[HSE06] ordered Ge0.25Si0.75 (space group P-4m2), Co atom occupying a Si lattice site (site 3 of 4), on 1 of 24 sublattice sites: theoretical E_gap (HOMO-LUMO) = 0.000 eV, cell spin magnetic moment = 1 μB, maximum spin magnetic moment on a single atom = 1.506 μB
[HSE12s] CoNi5S8 (space group F-43m): density of states within about 0.4 eV of the Fermi energy = 0.292 states/eV per atom
[MS0] Al3Ni3PtCo (space group Pm), neutral C in an interstitial position, 24-atom supercell, referenced to the pure elements (remark: doubtful: it includes the strain energy of another functional's geometry): defect formation energy = 2.04 eV
[r²SCAN] Ga2ZnCuRh4 (space group P4/mmm), Sn atom occupying a Ga lattice site (site 2 of 2), on 1 of 8 sublattice sites: density of states within about 0.4 eV of the Fermi energy = 0.555 states/eV per atom
[rVV10] CdI2-type HfS2, Fe atom occupying a Hf lattice site, on 1 of 9 sublattice sites: cell spin magnetic moment = 2 μB, maximum spin magnetic moment on a single atom = 1.846 μB
[PBEsol] UBN (space group Cmcm), (100) surface, 5.3 Å film: E_vac − E_F = 3.41 eV
[r²SCAN] AlB2-type ScB2 (10-11) surface, 12.8 Å thick layer: average distance from each atom to its closest neighbor = 2.004 Å, slab thickness between the outermost nuclei = 11.04 Å, shortest interatomic distance d_min = 1.735 Å
[PET-OMAD-S (machine-learned potential)] Cu3Ag (space group P4/nmm): G_VRH = 32.12 GPa, E_VRH = 89.53 GPa, c11 = 184.5 GPa, c12 = 102.5 GPa, c13 = 137.8 GPa, c33 = 141.9 GPa
[PBEsol] Al5P4Sb (space group Cm), neutral Al vacancy (site 3 of 5), 50-atom cell, from the pure elements: defect formation energy = 2.80 eV
[SOGGA] LaRhGa (space group P63/mmc), (11-20) surface, 6.5 Å film (remark: doubtful: it includes the strain energy of another functional's geometry): surface energy per unit area = 1.45 J m⁻²
[MACE-MPA-0 (machine-learned potential)] Al4Ni3Co (space group P4/mmm), Au atom occupying a Co lattice site, on 1 of 8 sublattice sites: substitution energy = 1.08 eV
[HSE06] Ge3N4 (space group I41/amd): theoretical widest band gap in the vicinity of the Fermi level = 3.452 eV, theoretical E_gap (HOMO-LUMO) = 3.452 eV